{"compound": "L21 Ru2NbAl", "method": "TASK", "remark": "not checked against measurements; it has a gap in HSE06, so may be no metal", "product of bulk resistivity and electron mean free path, ρ₀λ, for constant mean free path [×10⁻¹⁶ Ω m²]": 398}
{"compound": "rutile SnO2", "space_group": "P42/mnm", "system": "N on O's site next to N on O's site, in its lowest form at each charge", "method": "DD-r²SCAN", "remark": "its two charges lie on unlike sites or axes; not checked against measurements", "(2+/0) transition level above the valence band [eV]": 2.37, "pressure coefficient of the (+2/0) transition level relative to the valence band maximum [meV/GPa]": 1, "shift per unit pressure of the (+2/0) trap depth measured from the conduction band edge, EC − ET [meV/GPa]": 53}